When the Ti-vacancy pair (Ti_{Hf}–v_{O}) in monoclinic HfO2 (charge -2, spin 1, on the O site with 4 Hf at a mean 2.20 Å, about C1 symmetry, nucleus: Hf with 7 O at 2.04 to 2.27 Å, 3.37 Å from the atom with the most spin) is calculated with PBEsol on HSE06 geometries, the net spin on the atom (in its Voronoi cell) is 0.028 electrons.
When the Al-B pair (Al_{Si}–B_{Si}) in diamond cubic Si (charge -1, spin 1/2, about C3v symmetry, nucleus: Si with 4 Si at 2.36 to 2.37 Å, 5.75 Å from the atom with the most spin, mean of 3 alike) is calculated with r2SCAN on HSE06 geometries (remark: probably depends on the cell's size), the net spin on the atom (in its Voronoi cell) is 0.010 electrons.
When the N-vacancy pair (N_{C}–v_{Si}) in zinc-blende SiC (3C polytype, charge 0, spin 3/2, about C3v symmetry, nucleus: Si with 4 C at 1.84 to 1.90 Å, 1.84 Å from the atom with the most spin, mean of 3 alike) is calculated with PBEsol on HSE06 geometries (remark: a state with opposed spins is lower; not HSE06's ground state), the net spin on the atom (in its Voronoi cell) is 0.015 electrons.
We ran r2SCAN on HSE06 geometries on a Pt-for-Si substitution (Pt_{Si}) in beta-Si3N4 (P6_3/m) (charge +1, spin 1/2, about Cs symmetry, nucleus: Si with 4 N at 1.72 to 1.73 Å, 3.15 Å from the atom with the most spin, mean of 2 alike) and found that its net spin on the atom (in its Voronoi cell) is 0.007 electrons.
We ran HSE06 hybrid DFT on a Fe-for-Si substitution (Fe_{Si}) in α-quartz SiO2 (P3_221) (charge -1, spin 5/2, about C2 symmetry, nucleus: Fe with 4 O at 1.83 to 1.84 Å, part of the defect and with the most spin) and found that its net spin on the atom (in its Voronoi cell) is 4.256 electrons, its net s spin on the atom (in its PAW sphere) is 0.012 electrons, its net p spin on the atom (in its PAW sphere) is 0.068 electrons and its net d spin on the atom (in its PAW sphere) is 4.121 electrons.